First-principles data

crystal  symmetry  case  method  remark  calculated band gap [eV]
CuPdScY  Amm2  -  r2SCAN meta-GGA  -  0.00
Ga6Se5S  P3m1  +2.4% uniaxial strain along [1-100]  HSE06+D3(BJ)  -  1.60
NiLaO4  P-1  +1% uniaxial strain along [001]  HSE06 hybrid DFT  doubtful  2.21
Cd2HgZnS4  R3m  +3% uniaxial strain along [1-100]  HLE17  -  1.47
Ta5Nb3Pt2  Amm2  -  HSE06 hybrid DFT  -  0.00
C4F12P2  P-1  at 1.5 GPa  MS0  -  4.44
MnIn  P6/mmm  -1% uniaxial strain along [11-20]  HSE06 hybrid DFT  -  0.00
ZnAgAl  P-6m2  -  LDA (VWN)  -  0.00